Simulation summary

crystal & space group & method & result \\
\hline
Ca7GeN6 & Pbcn & r2SCAN & effective mass of electrons 0.38 m_0 \\
HgIr2Lu3 & P4/mmm & r2SCAN & average volume per atom 20.2 A^3/atom \\
LaNi5H7 & P63mc & r2SCAN & shortest Ni–H distance 1.59 Å; shortest La–H distance 2.54 Å \\
AgCaCu10 & Pmmm & r2SCAN & free-carrier plasma frequency 5.62 eV; root-mean-square Fermi velocity 7.69 ×10⁵ m/s; product of electrical resistivity ρ and carrier mean free path λ 12.7 ×10⁻¹⁶ Ω m²; ω_p,min 5.19 eV; ω_p,max 6.11 eV; product of bulk resistivity and mean free path (ρ_0λ) along the optimal axis 10.9 ×10⁻¹⁶ Ω m² \\